| crystal | case | functional | remark | out-of-plane electric field in the film (negative if it opposes the polarization) [MV/cm] |
|---|---|---|---|---|
| shorted metal-ferroelectric-metal structure of Pca2_1 Hf0.5Zr0.5O2(001) with Ti-terminated TiN(111) as top and bottom electrodes | 8 cation planes thick, ordered alloy, rock-salt TiN strained to fit the film, abrupt single-domain model, polarization counted from cubic fluorite, with 1/2 O added and 1/2 H added for each outermost cation at its top interface, polarized toward the top interface | LDA on r²SCAN+rVV10 geometries | not checked against measurements | 0.8 |